{"formula": "amorphous In-Ga-Zn oxide (In:Ga:Zn = 3:1:1)", "case": "Ga atom (bonded to 4 O at 1.83 to 1.89 Å) (the lower in coupling of 2 such), defect-free, quenched sample 1", "xc": "r2SCAN with semicore states", "remark": "such values missed their lab check; a learned potential made the glass", "quadrupole coupling C_Q of ⁷¹Ga [MHz]": 16.4}
{"formula": "gas-phase reaction Sc(MeCp)3 → Sc(MeCp)2 + MeCp", "xc": "a collision-limit estimate on CCSD(T)//PBE0-D3(BJ)", "remark": "not checked against measurements", "log10 of an upper bound on the high-pressure rate constant in s⁻¹ (200 °C)": -13.4, "log10 of an upper bound on the high-pressure rate constant in s⁻¹ (300 °C)": -7.3, "log10 of an upper bound on the high-pressure rate constant in s⁻¹ (400 °C)": -3.1}
{"formula": "(101) face of α-cristobalite (SiO2) bearing 4.9 single silanol groups per square nanometer", "case": "reaction O-H* + MoOCl4 → O-MoCl4(OH)*, 1.63 nm² cell, gas at 10 Pa", "xc": "transition-state theory on r2SCAN+rVV10", "remark": "this method missed its lab check on sticking probabilities; a higher saddle may lie on the way; the product can fall back, so it assumes a further step that takes 1 s; with estimated vibrations", "log10 of the net rate per site in s⁻¹, ignoring competing reactions (150 °C)": -8.4, "log10 of the net rate per site in s⁻¹, ignoring competing reactions (250 °C)": -9.4, "log10 of the net rate per site in s⁻¹, ignoring competing reactions (350 °C)": -10.1, "log10 of the net rate per site in s⁻¹, ignoring competing reactions (450 °C)": -10.5}
{"formula": "interstitial H in non-crystalline In-Ga oxide of metal ratio In:Ga = 1:1", "case": "charge -1, with H bonded to In at 1.83 Å, and 2.53 Å from the nearest O", "xc": "r2SCAN meta-GGA", "remark": "a learned potential made the glass; this method's wavenumbers just missed their lab check", "highest harmonic wavenumber of H [cm-1]": 1477, "Bader charge of H [e]": -0.47}
{"formula": "bare TiN(100)", "case": "ordered monolayer of the phosphonic acid C2H7O3P (R-PO(OH)2 → RPO3H* + ½ H2, R = ethyl), 3.74 molecules per nm², 1 per cell", "xc": "optB88-vdW on rev-vdW-DF2 geometries", "remark": "not checked against measurements; noisy by about 0.05 eV", "work function of the uncoated surface [eV]": 3.20}
{"formula": "rutile TiO2 with 1 Dy for Ti and 1 Ta for Ti in 8 formula units", "case": "lowest arrangement found, stress-free, space group Cm", "xc": "GGA-PBEsol", "remark": "not checked against measurements", "lowest zone-center optical phonon (24-atom cell, no LO-TO splitting) [cm-1]": 17, "highest zone-center optical phonon (24-atom cell, no LO-TO splitting) [cm-1]": 832}
{"formula": "wurtzite AlN with Ca on 4.17% of the cation sites and Ge on 4.17% of the cation sites", "case": "stress-free, one quasi-random Al44Ca2Ge2N48 cell, single domain", "xc": "r2SCAN+rVV10", "remark": "not checked against measurements", "elastic constant C11 [GPa]": 379, "elastic constant C12 [GPa]": 137, "elastic constant C13 [GPa]": 109, "elastic constant C33 [GPa]": 359, "elastic constant C44 [GPa]": 113}
{"formula": "indium gallium zinc oxide (ZnInGaO4)", "sg": "R3m", "case": "bismuth at the gallium position (Bi_Ga)", "xc": "r2SCAN with HSE06 band edges", "remark": "a further charge may be stable", "highest stable charge [e]": 2, "lowest stable charge [e]": 0.00}
{"formula": "freestanding 1T-SnS2 monolayer with one Bi adatom", "xc": "HSE06 hybrid DFT", "remark": "depends on the cell's size; not checked against measurements", "formation energy when neutral (from solid Bi) [eV]": 1.73}
{"formula": "F-terminated bixbyite In2O3(111) (3.4 F nm⁻²)", "case": "reaction In* + 3 F* + 2 PMe3(g) → In vacancy + InF3(PMe3)2(g) at a top In atom (originally bonded to 3 O and 3 F), 1.78 nm² cell", "xc": "RPBE//r2SCAN+rVV10", "remark": "not checked against measurements", "overall reaction energy per atom removed [eV]": 1.94}
{"formula": "O vacancy with added 2 H near the interface of orthorhombic Hf0.5Zr0.5O2(100) on amorphous SiO2", "case": "0.3 Å into the orthorhombic Hf0.5Zr0.5O2 from interface 1", "xc": "r2SCAN meta-GGA", "remark": "one site in one model; not checked against measurements", "binding energy (positive if bound) relative to 2 separate atoms of interstitial H 2.8 Å into the amorphous SiO2 (Fermi level at mid-gap of orthorhombic Hf0.5Zr0.5O2) [eV]": 0.47, "binding energy (positive if bound) relative to 2 separate atoms of interstitial H 2.8 Å into the amorphous SiO2 (Fermi level at the CBM of orthorhombic Hf0.5Zr0.5O2) [eV]": -0.32}
{"formula": "substitutional Y on the N site (Y_N) in freestanding monolayer h-BN", "xc": "rev-vdW-DF2", "remark": "the same atoms are lower as another defect; not checked against measurements", "formation energy when neutral (from hcp Y and N2 gas) [eV]": 9.48}